DFT results

crystal; space group; functional; result
Cu3Pd12Zn; P4/mmm; r2SCAN meta-GGA; "distance between the nearest palladium and copper atoms 2.71 Å; Pd–Pd nearest-neighbor distance 2.71 Å; distance between the nearest palladium and zinc atoms 2.72 Å"
BaVN2; Cmce; r2SCAN meta-GGA; "distance between the nearest vanadium and nitrogen atoms 1.82 Å; distance between the nearest barium and nitrogen atoms 2.75 Å"
AgCl6ScZn; P-31c; r2SCAN meta-GGA; "distance between the nearest zinc and chlorine atoms 2.46 Å; distance between the nearest scandium and chlorine atoms 2.49 Å; distance between the nearest silver and chlorine atoms 2.77 Å"
MoNbTa2; P4/mmm; r2SCAN meta-GGA; "distance between the nearest tantalum and molybdenum atoms 2.82 Å; distance between the nearest tantalum and niobium atoms 2.82 Å"
NS5Zr4; C2/m; r2SCAN meta-GGA; "distance between the nearest zirconium and nitrogen atoms 2.30 Å; distance between the nearest zirconium and sulfur atoms 2.51 Å"
Mn4O15Si5; P-1; r2SCAN+U; "distance between the nearest silicon and oxygen atoms 1.58 Å; distance between the nearest manganese and oxygen atoms 1.82 Å"
NiRh4Zn3; Pmmm; r2SCAN meta-GGA; "distance between the nearest nickel and rhodium atoms 2.54 Å; distance between the nearest rhodium and zinc atoms 2.57 Å"
Ge2In5Sr4; P2/m; r2SCAN meta-GGA; "Ge–Ge nearest-neighbor distance 2.48 Å; distance between the nearest indium and germanium atoms 2.70 Å; In–In nearest-neighbor distance 2.88 Å; distance between the nearest strontium and germanium atoms 3.42 Å"